Computed values

PBEsol on HSE06 geometries gives Al on Zr's site next to N on O's site in monoclinic ZrO2 (space group P21/c) (charge +1, spin 1/2, on the O site with 3 Zr at a mean 2.09 Å, about C1 symmetry, nucleus: Zr with 7 O at 2.01 to 2.36 Å, 3.28 Å from the atom with the most spin) (remark: this charge is never the stable one) a ⁹¹Zr quadrupole coupling constant CQ of 34.1 MHz and a net unpaired spin inside the atomic Voronoi polyhedron of 0.012 electrons.
PBEsol on HSE06 geometries gives Rh on Hf's site in HfZrO4 (space group Pc) (polar orthorhombic phase, Hf and Zr in alternate (001) planes, charge +1, spin 1, about C1 symmetry, nucleus: Zr with 7 O at 2.03 to 2.33 Å, 3.4 Å from the atom with the most spin) (remark: not checked against measurements; the sign means little, as η is near 1) a ⁹¹Zr quadrupole coupling constant CQ of -25.7 MHz.